DFT results

LiNbO3-type ZnSnO3 [R3c, No. 161], F dopant on an O site; a hydrogen-like model (on r2SCAN+rVV10's band mass) (remark: a hydrogen-like estimate); defect's deepest level by HSE06, from the nearer band edge 0.01 eV; dopant donor level below the conduction-band bottom, by HSE06 0.01 eV
WO3 [P21/c], O vacancy; the study of a defect in HSE06 (with r2SCAN's lattice and size correction); defect's deepest level by HSE06, from the nearer band edge 0.41 eV
Ba2In2O5 [Ima2], W on Ba's site; the study of a defect in HSE06 (with r2SCAN's lattice and size correction); defect's deepest level by HSE06, from the nearer band edge 1.07 eV
KV3O8 [P21/m, No. 11], F dopant on an O site; the study of a defect in HSE06 (on r2SCAN's structures); defect's deepest level by HSE06, from the nearer band edge 1.10 eV; dopant donor level below the conduction-band bottom, by HSE06 1.10 eV